Calculations on a (001) slab of orthorhombic Ti$_{3}$CoSi$_{2}$ in Pnnm, orthorhombic (slab thickness = 11.2 Å) with PBEsol yield a surface energy per unit area of 2.59 J/m². With PBEsol, we obtain for a (110) slab of tetragonal IrNi$_{4}$Zn$_{5}$ in P4/mmm, tetragonal (slab thickness = 4.1 Å) a surface energy per unit area of 1.71 J/m². Calculations on a (100) slab of tetragonal Ir$_{4}$Ni$_{5}$ in I4/mmm, tetragonal (slab thickness = 7.8 Å) with LDA (remark: doubtful: it includes the strain energy of another functional's geometry) yield a surface energy per unit area of 4.10 J/m². With LDA, we obtain for a (100) slab of tetragonal BaIrPdIn$_{2}$ in P4/nmm, tetragonal (slab thickness = 9.3 Å) (remark: doubtful: it includes the strain energy of another functional's geometry) a surface energy per unit area of 1.06 J/m².